{"formula": "a single N adatom on monolayer MoTe2", "xc": "r2SCAN+rVV10", "remark": "not checked against measurements; one such structure, met by chance", "adsorption energy relative to the gas-phase atom after incorporation into or restructuring of the surface [eV]": -2.887}